Simulation summary

When the (010) facet of Ag2S (disilver sulfide) [Cmcm] (7.4 Å film) is calculated with GGA-PBE, the EA is 3.79 eV. Experimentally, Ag2S (P21/c) has an electron affinity of 3.66 eV.